Computed values

compound; space group; system; functional; remark; result; experimental value
RuO2; P42/mnm; -; r2SCAN, for the best-conducting or the mean polarisation; -; lowest plasmon energy (best-conducting or mean polarization) 2.29 eV; -
hexagonal Al1 Hf4 N3; No. 194; -; DFT-r2SCAN; -; "ħω_p (r²SCAN) 2.99 eV; r2SCAN resistivity of a square wire of width 8 nm at 300 K 64.5 micro-ohm cm; Ziman resistivity ρe-ph at T = 77 K 5.69 micro-ohm cm; τ_Drude (300 K, r2SCAN) 11.2 fs; temperature coefficient of the phonon-limited resistivity at 300 K in r2SCAN 0.425 % per K; resistivity anisotropy ρ_max/ρ_min (r2SCAN) 1.21"; -
Zr3GeO8; I-42m; -; r2SCANh; -; E_form -3.30 eV/atom; -
orthorhombic C5 Y4(2 1 0) surface; No. 55; -; r2SCAN+rVV10; -; γ_surf 1.53 J/m^2; -
hexagonal In1 N1 Ti2; No. 194; -; r2SCAN, from the Fermi surface; -; mean plasma frequency 3.33 eV; -
tetragonal Sm1 Sn1 Zr1; No. 129; -; DFT-r2SCAN; -; "CIE 1976 a,b chroma 3; CIE 1976 lightness (L*) 75.6; a* (CIE 1976 L*a*b*) -1; b* color value (+ yellow, − blue) 2; lowest principal plasma energy 1.27 eV; second-highest principal plasma energy divided by the highest 0.62"; -
tetragonal Al1 In1 Mg1 Te4; No. 82; -; DFT-r2SCAN; -; E_form -0.68 eV/atom; -
rutile PdO₂; -; -; DFT-r2SCAN; -; "maximum atomic magnetic moment μ_max 0.07 μ_B; magnetization 0.06 T; absolute DOS spin polarization at EF 35 %"; -
FeB-type TiSi; Pnma; -; DFT-r2SCAN; -; r2SCAN resistivity of a square wire of width 8 nm at 300 K 55.3 micro-ohm cm; -
tetragonal Ge1 Hf2; No. 140; -; r2SCAN+rVV10; -; volume 19.0 Å^3/atom; -
trigonal Ca1 O6 Pb1 Te1; No. 149; -; DFT-r2SCAN; -; max. principal κL (300 K, BTE, r2SCAN) 6.53 W/mK; -
orthorhombic Pt3 Sr3 Zn1; No. 63; gap: HSE06; Meep, on r2SCAN; -; "mask's best-focus shift between two pitches 10.8 nm; dense-line contrast of the mask 95.8 %"; -
tetragonal Al1 F5 Tl2; No. 123; -; DD-RSH-CAM with spin-orbit coupling; -; calculated band gap 6.45 eV; -
tetragonal Ba1 O6 Sr1 Zr2; No. 107; -; BSE on r2SCAN; -; "linear dichroism at the O 1s absorption edge 1.56 Mb; Bethe-Salpeter exciton binding energy Eb of the first O 1s absorption peak 0.0 eV"; -
CaMn2O4; Pbcm; -; DFT-r2SCAN; -; "maximum atomic magnetic moment μ_max 3.18 μ_B; magnetization 0.00 T; energy by which FM order is favored over the best competing order -61 meV per magnetic atom"; ordered moment 3.6 μB (orthorhombic, for Mn, 4.2 K)
SrY2O4; Pnma; temperature: 700; DFT-r2SCAN; -; "max. principal κL (700 K, BTE, r2SCAN) 3.01 W/mK; isotropic average of the lattice thermal conductivity tensor at 700 K without isotopic disorder (phonon Boltzmann equation, r2SCAN meta-GGA) 2.05 W/mK; 4-phonon to total scattering rate ratio for heat-carrying modes (phonon BTE, r2SCAN, 700 K) 19.4 %; r2SCAN BTE mean free path Λ50 at 50% thermal conductivity accumulation at 700 K 7.8 nm; κL along a at 700 K (BTE, r2SCAN) 1.62 W/mK; κL along b at 700 K (r2SCAN, phonon BTE) 3.01 W/mK"; -
CdZn4Se5; I-4m2; -; r2SCAN+rVV10; -; B0 65 GPa; -
monoclinic Ge1 Sc2 Te4; No. 12; -; r2SCANh; -; "calculated minimum direct energy gap 1.35 eV; density 5.33 g cm⁻³; E_compound − E_competing phases 56 meV per atom"; -
Fe2TiO5; Cmc21; (011) surface; DFT-r2SCAN; may be polar; γ_surf 1.08 J/m^2; -
orthorhombic Ca2 P2 Zn1; No. 36; -; Boltzmann equation in r2SCAN+rVV10; -; "wave-like tunneling fraction of the lattice thermal conductivity at 300 K from the Boltzmann transport equation with r2SCAN 6.01 %; κL anisotropy (max/min) at 300 K from the r²SCAN phonon BTE 2.12; lowest directional κL at 300 K (r2SCAN, phonon BTE) 2.12 W/mK; ⟨Γ/ω⟩ (phonon BTE, r2SCAN, 300 K) 1.85 %; average lattice thermal conductivity at 300 K from the Boltzmann transport equation with r2SCAN 3.24 W/mK"; -
tetragonal Nb2 Ni1 O6; No. 136; -; DFT-r2SCAN; -; net magnetization 0.00 μ_B/atom; -
orthorhombic Ag1 Cu2 S4 Sb1; No. 31; -; optB86b-vdW; -; volume 20.9 Å^3/atom; -
AlZr4Se8; F-43m; -; DFT-r2SCAN; -; net magnetization 0.00 μ_B/atom; -
MnIr8; I4/mmm; -; DFT-r2SCAN; -; "width of the hyperbolic energy window 0.00 eV; CIE 1976 a,b chroma 0.0; CIE 1976 lightness (L*) 88; a* (CIE 1976 L*a*b*) 0.00; b* color value (+ yellow, − blue) 0.0; lowest principal plasma energy 5.66 eV"; -
monoclinic O2 Sc1; No. 12; -; r2SCAN with independent particles and HSE06's gap, at long wavelengths; -; "independent-particle birefringence Δn in the long-wavelength limit 0.172; static refractive index in the independent-particle approximation 2.01"; -
Ba3In2P4; C2/c; (100) surface; DFT-r2SCAN; -; γ_surf 0.50 J/m^2; -
Ca3SnN3; R-3; -; DD-r2SCANH with spin-orbit coupling; -; DD-r²SCANH direct–fundamental gap difference Eg,dir − Eg 0.39 eV; -
rhombohedral Bi3 Lu1 O6; No. 148; -; r2SCAN, harmonic; -; "lowest Γ-point optical phonon frequency (r2SCAN, negative if imaginary) 35 cm-1; r2SCAN frequency of the highest-lying Γ phonon before the LO-TO correction 656 cm-1; r2SCAN minimum phonon frequency ω_min over cell-doubling modes (< 0 if imaginary) 29 cm-1; frequency of the most unstable phonon mode from r2SCAN (negative, or 0 if all modes are stable) 0 cm-1; phonon cutoff frequency from r2SCAN 656 cm-1; mean vibrational frequency from the r²SCAN functional 262 cm-1"; -
tetragonal Ag2 Be1 Sn1 Te4; No. 121; -; r2SCAN+rVV10; -; B0 48 GPa; -
α-BaZn₂As₂; -; -; an independent-particle absorption spectrum (r2SCAN, shifted to HSE06's gap); -; "calculated blueshift of the optical absorption onset from the electronic band gap 0.73 eV; birefringence at a wavelength of 589 nm 0.451; real refractive index (589 nm) 4.17"; -
monoclinic Al2 Cu2 S1 Se3; No. 5; -; DD-RSH-CAM with spin-orbit coupling; -; calculated difference between the lowest direct and fundamental band gaps (E_dir − Eg) in DD-RSH-CAM 0.00 eV; -
monoclinic Ba2 Sn1 Te3; No. 12; temperature: 600, bands: hse06, carriers: electrons, doping: 19; perturbation theory (r2SCAN); -; clamped-ion permittivity ε∞ used for AMSET transport calculations 8.0; -